Calculated properties

Within hybrid DFT (HSE06), ScGdCuO$_4$ (scandium gadolinium copper oxide) [Cmcm] is found to have a net magnetic moment μ of 1.00 μ_B/atom.